hexagonal LaPtP (P6₃/mmc, No. 194) by r²SCAN+rVV10 => volume 21.0 Å3/atom